Calculated properties

[r²SCAN+rVV10] HCl-dosed m-HfO₂(-111), initially clean, at an uptake of 5.3 HCl nm⁻², removal of one surface atom as H2O(g), 1.31 nm² slab cell (remark: not checked against measurements; a rebuilt layer, which a real surface needn't reach; an upper bound): energy required for removal at the least strongly held site found, any ligands being taken from the surface = 1.48 eV
[HSE06 on r²SCAN geometries] Ga₂O₃ in the amorphous state, O atom (bonded to 3 Ga; 3.95 Å from the defect) at interstitial H (charge +1; as a hydroxyl; nearest metals Ga at 2.4 Å, Ga at 2.5 Å, Ga at 3.0 Å, Ga at 3.1 Å and Ga at 3.2 Å) (remark: such values missed their lab check; a learned potential made the glass): nuclear quadrupole coupling constant C_Q of ¹⁷O = 7.25 MHz
[TASK] Si vacancy defect near the (001) Si/HfO₂ interface, in Si, 1.7 Å from interface 1 (upper Si(001) face in contact with HfO₂), site coordinated by 4 Si (remark: one site in one model; the defect moves or rebonds away from this site; includes a wider rearrangement of the stack; not converged with the cell's size; the same calculation in HSE06 missed its lab check): thermodynamic transition level ε(+1/0) relative to the Si valence band maximum = 0.30 eV
[DD-PBE0 on HSE06 geometries] cubic yttrium oxide (Ia-3, No. 206), Al on the Y site complexed with an O interstitial, charge +1, spin 1/2, on the Y site with 6 O at a mean 2.28 Å, about C1 symmetry, nucleus: Y with 6 O at 2.22 to 2.36 Å, 2.32 Å from the atom with the most spin (remark: this charge is never the stable one): net spin within the atom's Voronoi cell = -0.007 electrons
[r2SCAN] hafnon (hafnium silicate), Be on the Hf site: beryllium Bader net charge at a total defect charge of +2 = 1.78 e, beryllium Bader net charge at a total defect charge of -2 = 1.78 e
[HSE06 on r²SCAN+rVV10 geometries] strontium and hafnium co-doped zinc blende AlN, 12.5 at.% Sr and 12.5 at.% Hf on the cation sublattice, zero stress, one Al₃₆Sr₆Hf₆N₄₈ special quasirandom structure (SQS) (remark: not checked against measurements): energy relative to the wurtzite phase = 79.4 meV per formula unit
[ωB97X-D3(BJ)] Si(CH₃)₄ + SiF₂ → CH₃Si(CH₃)₂SiF₂CH₃ (insertion, gas phase): activation entropy ΔS‡ at 298 K and 1 bar for the singlet pathway from isolated reactants = -167.7 J/(mol K), vibrational zero-point component of Δ‡H on the singlet PES referenced to the separated reactants = 5.7 kJ/mol
[r2SCAN] near-interfacial V_O defect with one H atom added, a-Al₂O₃ on a-SiO₂, at a depth of 1.7 Å in amorphous SiO₂ from interface 1 (remark: one site in one model; the passivant doesn't stay bonded at the defect; the same calculation in HSE06 missed its lab check): +3/+1 CTL referenced to the VBM of amorphous Al₂O₃ = 0.91 eV
[r²SCAN ΔSCF on HSE06 geometries] pseudomorphic Si0.5Ge0.5 on Si(001), Ge atom (bonded to 2 Si at 2.41 to 2.53 Å and 1 Ge at 2.45 Å; 2.1 Å from the defect's centre; 6.3 Å into the Si0.5Ge0.5 from the interface) at a Ge vacancy (charge 0; 7.8 Å into the Si0.5Ge0.5 from the interface) in a stack (remark: atoms' shifts narrowly missed their lab check; one small model of the interface): Ge 2p core-level shift relative to the mean binding energy inside defect-free Si₀.₅Ge₀.₅ = -0.24 eV
[r²SCAN+rVV10] α-SiO₂ (cristobalite) (101) functionalized with 4.9 NH₂ groups per nm², etch step (*O)2Si(OH)2 + H2O(g) → (*O)Si(OH)3 + *OH (H2O breaking the Si-O back bond; once the site has reacted with 1 H2O), A_cell = 1.63 nm² (remark: the surface is metastable, as it has a lower form; charges from the smooth valence density): transition-state Bader charge q of the reacting silicon atom = 3.23 e, transition-state Bader charge q of the reacting hydrogen atom = 0.67 e
[LDA + Kubo-Greenwood on PBEsol geometries] amorphous Ti72B18N10, melt-quenched, atoms at rest (remark: the same calculation in r2SCAN missed its lab check on glasses; a learned potential made the glass): residual resistivity ρ_0 = 172 μΩ·cm
[r2SCAN] amorphous GaZnO_x (Ga/Zn = 5/1), Ga atom (bonded to 4 O; 3.05 Å from the defect) at interstitial H (charge -1; as H on metal; nearest metals Ga at 1.6 Å, Zn at 2.0 Å, Ga at 3.1 Å, Zn at 3.1 Å and Zn at 3.2 Å) (remark: such values missed their lab check; a learned potential made the glass; usually not the lowest form at this charge; includes a lasting rearrangement of the glass): gallium-71 quadrupolar coupling C_Q = -10.3 MHz, electric field gradient asymmetry parameter = 0.07
[r2SCAN] boron phosphide (F-43m, No. 216), under uniaxial tension along [110], all other stress components relaxed: transverse strain along [001] at 1% tensile strain = -0.2 %, transverse strain along [001] at 2.5% tensile strain = -0.5 %, transverse strain along [001] at 5% tensile strain = -1.0 %, transverse strain along [001] at 7.5% tensile strain = -1.5 %, transverse strain along [001] at 10% tensile strain = -2.1 %, transverse strain along [001] at 12.5% tensile strain = -2.6 %
[RPBE ΔSCF on r²SCAN+rVV10 geometries] distorted, bare (100) slab of cubic TaN, surface Ta atom (bonded to 5 N, and to Si of the adsorbate; 0.5 Å below the adsorbate-free surface's top heavy atom) beside reacted SiI4 (split into I2Si (on Ta) and 2 × I (on Ta)), coverage = 0.65/nm2 (remark: its lab check passed, but had no case like this; the thin slab distorts; the surface is metastable, as it has a lower form; the slab is probably too thin, so it may be 0.4 eV off; its calibration, in a metal, may not carry over; other products may be lower): Ta 4f7/2 binding energy (referenced to the Fermi level, calibrated to one measured line) = 23.44 eV
[binary-encounter-Bethe (BEB) theory on G0W0 levels//ωB97X-D3(BJ)] gaseous ZnMe(O2CH), name: (formato)(methyl)zinc (remark: not checked against measurements): electron-impact total ionization cross section (TICS) at 12 eV = 0.202 Å², electron-impact total ionization cross section (TICS) at 15 eV = 1.06 Å², electron-impact total ionization cross section (TICS) at 20 eV = 3.07 Å², electron-impact total ionization cross section (TICS) at 30 eV = 6.35 Å², electron-impact total ionization cross section (TICS) at 50 eV = 9.51 Å², electron-impact total ionization cross section (TICS) at 70 eV = 10.6 Å²
[rev-vdW-DF2] adsorbed SiH₃CH₃ on CoSi(100) (mixed Co/Si termination, CH₂CHCH₂ precoverage 3.4 nm⁻²), slab cell with a surface area of 1.17 nm² (remark: the layer rearranges into a higher form than its reference, and a lower one may exist): net Bader charge of the adsorbate = -0.07 e, adsorption-induced work function change = 0.11 eV, highest harmonic wavenumber of the adsorbate = 3015 cm⁻¹
[r2SCAN] amorphous InZnO_x (In/Zn = 1/2), In atom (bonded to 5 O at 2.07 to 2.51 Å), defect-free quenched configuration #6 (remark: such values missed their lab check, which had only other elements; a learned potential made the glass): ¹¹⁵In quadrupole coupling C_Q (eQV_zz/h) = -146 MHz, electric field gradient asymmetry parameter = 0.60
[r2SCAN] amorphous Ga-Zn oxide (Ga:Zn = 1:5), O atom (bonded to 4 Zn; 3.72 Å from the defect) at interstitial H (charge +1; as a hydroxyl; nearest metals Zn at 2.4 Å, Ga at 2.5 Å, Zn at 2.6 Å, Zn at 2.6 Å and Zn at 2.8 Å) (remark: not checked against measurements; a learned potential made the glass; includes a lasting rearrangement of the glass; without the cell's charged background, about 0.2 eV higher per unit of positive charge; with the core hole its sign may differ): initial-state O 1s core-level binding energy shift relative to the O average in the defect-free film = 0.00 eV, initial-state contribution to the O 1s binding energy shift, referenced to the same atom with no defect present = -0.11 eV
[HSE06] oxygen interstitial (O_i) in a-In-Ga-Zn-O with In:Ga:Zn = 2:1:3, at a site where it rests at charge 0 as a peroxide ion, with O bonded to Zn at 2.01 Å, Ga at 2.13 Å, Zn at 2.39 Å, and O bonded to Zn at 1.98 Å, Zn at 2.09 Å, In at 2.50 Å (remark: a learned potential made the glass; not checked against measurements, and a related check on crystals missed; a single hole may be bound too weakly; one site in one model): transition level ε(0/-1) measured down from the CBM = 0.08 eV, transition level ε(0/-1) measured from the VBM = 2.03 eV
[harmonic transition-state theory on r²SCAN+rVV10//rev-vdW-DF2] elementary step HCOOH* → HCOO* + H* on EtCp-covered Rh(211) (1.7 EtCp nm⁻²), slab cell with a surface area of 1.78 nm² (remark: the same calculation in rev-vdW-DF2 missed its lab check on clean surfaces' barriers; any barrier to entering the layer is left out; the slab's lower magnetic state isn't used): base-10 logarithm of the reaction probability per incident gas molecule at 300 °C, if not blocked by the layer = 0.0
[r²SCAN+rVV10] Ru(0001), with a full layer of H in fcc hollows, C atom (in C8H22N2Si; bonded to 3 H and C; C-C 1.53 Å) of reacted SiH2(NHtBu)2 (turned into C8H23N2Si (with H from the slab, on Ru)), coverage 0.63 per nm² (remark: other products may be lower): carbon–hydrogen bond length = 1.09 angstrom, height z (z = 0 at the top heavy atom of the adsorbate-free surface) = 3.7 angstrom
[DD-PBE0 on HSE06 geometries] zinc-blende GaP (F-43m), Mg on Ga's site next to a vacancy of P, charge +1, spin 1/2, about C3v symmetry, nucleus: Ga with 4 P at 2.36 to 2.39 Å, 3.67 Å from the atom with the most spin, mean of 3 alike (remark: this charge is never the stable one; the isotropic part lacks core polarization): isotropic hyperfine parameter a(⁶⁹Ga) = 12.0 MHz, dipolar hyperfine coupling T(⁶⁹Ga) (A∥ = A_iso + 2T) = 1.59 MHz
[HSE06] V_Si near the nitrided SiO₂/4H-SiC interface on the polar faces, 5.8 Å into the 4H-SiC from interface 1, the Si face, (0001), of 4H-SiC against nitrided SiO2, at a site bonded to 4 C (remark: one site in one model): total spin magnetic moment (q = -3) = 1 μ_B, smallest C-C interatomic distance across the vacant site (charge state -3) = 3.17 angstrom, Hirshfeld spin moment of the C atom carrying the most spin, charge state -3 = 0.53 μ_B
[LAK ΔSCF on r²SCAN geometries] amorphous In-Ga-Zn oxide (In:Ga:Zn = 3:1:1), metal with a share of the trapped electrons at an O vacancy holding one H (charge -1; with two electrons trapped on metals) (remark: not checked against measurements; a learned potential made the glass; without the cell's charged background, about 0.2 eV higher per unit of positive charge; most sites may ionize in a larger cell; some sites include a lasting rearrangement of the glass; most sites are probably less stable than at charge +1): Zn 2p binding energy minus its mean value in the defect-free film (averaged over 5 Zn sites) = -0.01 eV, minimum Zn 2p core-level binding-energy shift over 5 Zn sites (relative to the Zn mean in the defect-free film) = -0.17 eV, Zn 2p BE shift vs. the defect-free film's Zn mean (highest of 5 sites occupied by Zn) = 0.23 eV